Formula & System & Theory & Remark & Result \\
\hline
amorphous SiO2 surface with 4.1 OH nm⁻² & etch step (*O)2Si(OH)2 + HCl(g) → (*O)2SiCl(OH) + H2O(g) (HCl replacing OH), initial d(Si–O) = 1.60, 1.63, 1.64, 1.64 Å at one Si site, 1.45 nm² supercell & transition-state theory on HSE06-D3(BJ)//r2SCAN+rVV10 & r2SCAN+rVV10 missed its lab check on barriers; one patch of a glass that a learned potential made; one site of one small amorphous model; the surface is metastable, as it has a lower form & log10 of the rate of crossing the barrier in s⁻¹ (from the gas at 1 Torr, per free site, 25 °C) -9.1; log10 of the rate of crossing the barrier in s⁻¹ (from the gas at 1 Torr, per free site, 250 °C) -4.1; log10 of the rate of crossing the barrier in s⁻¹ (from the gas at 1 Torr, per free site, 600 °C) -1.4; log10 of the rate constant of crossing the barrier in s⁻¹ (from the adsorbed state, 25 °C) -4.9; log10 of the rate constant of crossing the barrier in s⁻¹ (from the adsorbed state, 250 °C) 2.3; log10 of the rate constant of crossing the barrier in s⁻¹ (from the adsorbed state, 600 °C) 6.2 \\
Si(100)-(2×1), with one I on each dimer atom & etch step (*Si)2(*SiI)SiI + HI(g) → (*Si)2SiI2 + *SiHI (HI breaking the Si-Si dimer bond), 1.18 nm² cell & transition-state theory on r2SCAN+rVV10 & this method missed its lab check on barriers; a lower path may exist; includes the strain of a crowded layer & log10 of the rate of crossing the barrier in s⁻¹ (from the gas at 1 Torr, per free site, 25 °C) -35.0; log10 of the rate of crossing the barrier in s⁻¹ (from the gas at 1 Torr, per free site, 250 °C) -19.2; log10 of the rate of crossing the barrier in s⁻¹ (from the gas at 1 Torr, per free site, 600 °C) -10.8; log10 of the rate constant of crossing the barrier in s⁻¹ (from the adsorbed state, 25 °C) -28.7; log10 of the rate constant of crossing the barrier in s⁻¹ (from the adsorbed state, 250 °C) -11.6 \\
H-passivated 4H-SiC(0001) & reaction SiHCl(g) + H* → SiH2Cl* (insertion in a surface bond) at a surface Si atom, cell cross-section 0.98 nm² parallel to the surface & transition-state theory on HSE06-D3(BJ)//r2SCAN+rVV10 & not checked against measurements & log10 of the rate of crossing the barrier in s⁻¹ (from the gas at 1 Torr, per free site, 1100 °C) 3.2; log10 of the rate of crossing the barrier in s⁻¹ (from the gas at 1 Torr, per free site, 1350 °C) 3.1; log10 of the rate of crossing the barrier in s⁻¹ (from the gas at 1 Torr, per free site, 1600 °C) 3.0; log10 of the rate constant of crossing the barrier in s⁻¹ (from the adsorbed state, 1100 °C) 11.4; log10 of the rate constant of crossing the barrier in s⁻¹ (from the adsorbed state, 1350 °C) 11.5; log10 of the rate constant of crossing the barrier in s⁻¹ (from the adsorbed state, 1600 °C) 11.5 \\
clean Ge(001)-2×1, strained by −1.5% in its plane & reaction PH3(g) → PH2* + H* (dissociative adsorption) at the two atoms of one dimer (bare Ge and bare Ge), 2.48 nm² cell & transition-state theory on rev-vdW-DF2//r2SCAN+rVV10 & r2SCAN+rVV10 missed its lab check on barriers & log10 of the rate of crossing the barrier in s⁻¹ (from the gas at 1 Torr, per free site, 300 °C) 1.2; log10 of the rate of crossing the barrier in s⁻¹ (from the gas at 1 Torr, per free site, 400 °C) 1.3; log10 of the rate of crossing the barrier in s⁻¹ (from the gas at 1 Torr, per free site, 500 °C) 1.5; log10 of the rate constant of crossing the barrier in s⁻¹ (from the adsorbed state, 300 °C) 5.0; log10 of the rate constant of crossing the barrier in s⁻¹ (from the adsorbed state, 400 °C) 6.1; log10 of the rate constant of crossing the barrier in s⁻¹ (from the adsorbed state, 500 °C) 6.9 \\
otherwise H-saturated Si(001)(2×1) & reaction PH3(g) → PH2* + H* (dissociative adsorption; PH2 goes to the Si atom and H to the Ge atom) at the two atoms of one dimer (bare Si and bare Ge), cell cross-section 2.36 nm² parallel to the surface & transition-state theory on r2SCAN+rVV10 & this method missed its lab check on barriers & log10 of the rate of crossing the barrier in s⁻¹ (from the gas at 1 Torr, per free site, 600 °C) 4.8; log10 of the rate of crossing the barrier in s⁻¹ (from the gas at 1 Torr, per free site, 800 °C) 4.4; log10 of the rate of crossing the barrier in s⁻¹ (from the gas at 1 Torr, per free site, 1000 °C) 4.1; log10 of the rate constant of crossing the barrier in s⁻¹ (from the adsorbed state, 400 °C) 7.8; log10 of the rate constant of crossing the barrier in s⁻¹ (from the adsorbed state, 600 °C) 8.8; log10 of the rate constant of crossing the barrier in s⁻¹ (from the adsorbed state, 800 °C) 9.5 \\
amorphous-phase Al2O3, θ(F) = 7.2 nm⁻² & ligand transfer F* + SnCl4 → Cl* + SnFCl3, which hands Cl to a top Al atom (originally bonded to 2 O and 2 F), simulation cell with a 1.11 nm² cross-section parallel to the surface & transition-state theory on HSE06-D3(BJ)//r2SCAN+rVV10 & r2SCAN+rVV10 missed its lab check on barriers; a higher saddle may lie on the way; a lower path may exist; one patch of a glass that a learned potential made; the products lie above the transition state; the surface is metastable, as it has a lower form & log10 of the rate of crossing the barrier in s⁻¹ (from the gas at 1 Torr, per free site, 150 °C) -1.4; log10 of the rate of crossing the barrier in s⁻¹ (from the gas at 1 Torr, per free site, 250 °C) -1.2; log10 of the rate of crossing the barrier in s⁻¹ (from the gas at 1 Torr, per free site, 350 °C) -1.0; log10 of the rate constant of crossing the barrier in s⁻¹ (from the adsorbed state, 150 °C) 2.3; log10 of the rate constant of crossing the barrier in s⁻¹ (from the adsorbed state, 250 °C) 4.1; log10 of the rate constant of crossing the barrier in s⁻¹ (from the adsorbed state, 350 °C) 5.3 \\
β-Si3N4(0001) surface with 6.0 OH groups and 6.0 NH groups per nm² & etch step (*N)2(*NH)Si(OH) + HF(g) → (*N)(*NH)SiF(OH) + *NH (HF breaking the Si-N back bond (to *N), with a neighbouring group of the surface as the proton's relay), computational cell spanning 1.50 nm² in the surface plane & transition-state theory on rev-vdW-DF2//r2SCAN+rVV10 & r2SCAN+rVV10 missed its lab check on barriers; the surface is metastable, as it has a lower form & log10 of the rate of crossing the barrier in s⁻¹ (from the gas at 1 Torr, per free site, 25 °C) -12.1; log10 of the rate of crossing the barrier in s⁻¹ (from the gas at 1 Torr, per free site, 250 °C) -5.9; log10 of the rate of crossing the barrier in s⁻¹ (from the gas at 1 Torr, per free site, 600 °C) -2.6; log10 of the rate constant of crossing the barrier in s⁻¹ (from the adsorbed state, 25 °C) -10.5; log10 of the rate constant of crossing the barrier in s⁻¹ (from the adsorbed state, 250 °C) -0.7; log10 of the rate constant of crossing the barrier in s⁻¹ (from the adsorbed state, 600 °C) 4.6 \\